Calculated properties

transition-state theory on r²SCAN+rVV10 run on F-covered monoclinic HfO2(-111), 18.3 F atoms/nm², ligand transfer F* + TiCl4 → Cl* + TiFCl3, which hands Cl to a top Hf atom (originally bonded to 5 F and 3 O; already with 2 Cl in place of as many F; already 2.8 Å from its original site), 1.31 nm² slab cell (remark: this method missed its lab check on barriers; a higher saddle may lie on the way; a lower path may exist; the barrier may be largely the molecule's release from another site; the starting surface has a lower form; the surface is metastable, as it has a lower form) finished: log10 of the rate of crossing the barrier in s⁻¹ (from the gas at 1 Torr, per free site, 250 °C) = -4.8, log10 of the rate of crossing the barrier in s⁻¹ (from the gas at 1 Torr, per free site, 350 °C) = -4.0
PBEsol on HSE06 geometries run on HfZrO4 (space group Pc), N_{O}-Al_{Hf} pair, polar orthorhombic phase, Hf and Zr in alternate (001) planes, charge +1, spin 1/2, on the O site with 2 Hf and 1 Zr at a mean 2.11 Å, about C1 symmetry, nucleus: N with 1 O at 1.40 Å, 1 Al at 1.93 Å and 1 Zr at 2.36 Å, part of the defect and with the most spin finished: isotropic ¹⁴N hyperfine coupling a = 21.6 MHz, axial ¹⁴N hyperfine coupling b (A∥ = a + 2b) = 38.1 MHz, quadrupole coupling eQVzz/h of ¹⁴N = -6.18 MHz, net spin on the atom (in its Voronoi cell) = 0.747 electrons
harmonic transition-state theory on optB88-vdW//rev-vdW-DF2 run on reaction cyclo[CH2CHCHCHCHCH]* → C6H6* + H* on Si/Ti-terminated Ti5Si3(0001) (remark: the same calculation in rev-vdW-DF2 missed its lab check on barriers; the program warned about an electronic state) finished: log10 of the forward rate constant in s⁻¹ (200 °C) = 8.3, log10 of the forward rate constant in s⁻¹ (300 °C) = 9.3, log10 of the forward rate constant in s⁻¹ (400 °C) = 9.9, log10 of the backward rate constant in s⁻¹ (300 °C, per site at unit coverages) = -3.5
HSE06 at r²SCAN's lattice run on 4H-SiC, C_{Si}-C_{Si} pair, 4H host, C1-symmetric defect of net charge +1 finished: mean distance from C to 3 C neighbours (for the defect's C with the shorter distance to its nearest C) = 1.526 Å, bond length C-C (the 4th shortest at the defect) = 1.566 Å
PBE0-D3(BJ)//ωB97X-D3(BJ) run on entrance-channel complex of the gas-phase protolysis reaction Cu(acac)2 + HN(CH3)2 = Cu(N(CH3)2)(acac) + Hacac, doublet; Hacac: acetylacetone (enol), acac: acetylacetonate (remark: not checked against measurements) finished: enthalpy at 298 K relative to the separated reactants = -49.2 kJ/mol
r²SCAN run on Al3Sc (space group Pm-3m), L1_2 structure, equibiaxial tension in the (110) plane with equal in-plane strains, free along the normal finished: mean in-plane true stress (at 12% biaxial strain) = 14.5 GPa
CCSD(T)//ωB97X-D3(BJ) run on gaseous TeCl(NiPr2), name: chloro(diisopropylamido)tellurium (remark: not checked against measurements; the ion is at best metastable) finished: adiabatic ionization energy = 7.62 eV
r²SCAN-D4//ωB97X-D3(BJ) run on gas-phase insertion Ti(CH3)2Cp2 + SiF2 → Ti(SiF2CH3)(CH3)Cp2 (remark: the same calculation in ωB97M-V missed its lab check on activation energies) finished: activation enthalpy at 298 K (from separated reactants, singlet path) = -9.6 kJ/mol